Computed values

crystal	space group	case	functional	remark	result
Ta5AlSi2	Fmmm	-	r²SCAN	-	unit cell dimension a 9.332 Å; lattice parameter b 9.335 Å; c-axis length 11.90 Å
Cs2HfBrCl4I	I4mm	-	PBEsol	-	elastic stiffness constant C33 14.47 GPa; elastic stiffness constant C44 7.07 GPa; ω_max(Γ) of the simulation cell 306.9 cm-1; excess enthalpy over a mechanical mixture of I4mm Cs2HfBr5I and I4mm Cs2HfCl5I -0.368 meV/atom; Poisson's ratio (Hill) 0.262; isotropic aggregate V_P 2.082 km s⁻¹
In7FeSe8	P3m1	closely spaced dopants	PBEsol+DMFT	-	largest long-lived d-shell local moment in the paramagnetic state 3.801 Bohr magnetons; max. instantaneous d moment 3.840 Bohr magnetons
NaTmS2	R-3m	-	r²SCAN	-	net magnetization 0.5 μB/atom
Sr2RuGaN	P4/mmm	neutral nitrogen on the gallium site, 30-atom supercell	r2SCAN+SOC	-	DOS near E_F (about ±0.4 eV) 0.500 states/eV per atom
CaLa2ThN4	I4/mmm	-	r2SCAN+D4	-	CBM effective mass 0.34 m0
PbAt2	P63mc	freestanding sheet, 1 layer thick	HSE06	-	CBM effective mass 0.20 m0
BaZnP	C2/m	-	PBEsol	-	volume 26 A^3/atom
La2AgCu	Pmn21	-	r²SCAN	-	unit cell dimension a 4.801 Å; lattice parameter b 7.732 Å; c-axis length 5.778 Å; density 6.955 g/cm^3; mean nearest-neighbour distance 2.930 Å; smallest interatomic separation 2.803 Å
AgAu2VSe4	P-42m	-	HSE06	-	calculated band gap 1.1 eV
KVSe2	P63/mmc	(11-20) slab, 6.9 Å slab	r²SCAN	doubtful: the cells may differ in a second way, such as a distortion that only some of them made, so their differences needn't come from the stated change	electron affinity χ 2.7 eV
La3RhAl3Ge2	P-62m	-	PBEsol	-	DOS near E_F (about ±0.2 eV) 0.375 states/eV per atom; G_H 49.32 GPa; VRH Young's modulus 123.5 GPa; elastic stiffness constant C11 120.9 GPa; elastic stiffness constant C12 50.68 GPa; elastic stiffness constant C13 63.69 GPa
MgY2F8	C2/m	(001) surface, 8.6 Å film	PBEsol	-	VBM depth below vacuum 8.0 eV
Mn2Ta2O7	C2/m	-	MACE-MPA-0 (machine-learned potential)	not the ground state	minimum optical phonon frequency ω_min at the Γ point (imaginary modes negative) 60.11 cm-1
LiPtPd2	Cmmm	-	r²SCAN	-	bulk modulus 156 GPa
PdIn2	I4/mcm	-	r²SCAN	-	DOS near E_F (about ±0.4 eV) 0.398 states/eV per atom
SrTaNO2	I4cm	carbon replacing nitrogen, substitution level 1/8	HSE06	-	substitutional energy 4.4 eV
BaAlAsPO8	P3m1	-	r²SCAN	-	Debye temperature Θ_D from the average sound velocity 437.4 K
Mg3Sc2Au2Zn	P-4m2	mercury replacing zinc, substitution level 1/4	r²SCAN	-	unit cell dimension a 4.716 Å; c-axis length 6.754 Å; average distance from the dopant site to its 8 nearest neighbors 2.901 Å; volumetric strain based on volume per atom 1.105 %
Zr3TiO8	Cmmm	(100) slab, 10.1 Å slab	PBEsol	-	VBM depth below vacuum 7.1 eV
Zr8CN7	P4/mmm	neutral Zr vacancy (site 2 of 4), 32-atom cell, from the pure elements	PBEsol	-	E_f 4.9 eV
AgIn3	P-6m2	(11-20) slab, 8.1 Å slab	r2SCAN+D3(BJ)	doubtful: the cells may differ in a second way, such as a distortion that only some of them made, so their differences needn't come from the stated change	surface energy σ 0.5 J m-2
La2Pd6B	R-3m	-	optPBE-vdW	doubtful: it includes the strain energy of another functional's geometry	formation enthalpy -0.8 eV atom⁻¹
LaSc2Al3	P4/mmm	-	PBEsol	-	elastic stiffness constant C33 98.90 GPa; elastic stiffness constant C44 72.55 GPa; Poisson's ratio (Hill) 0.264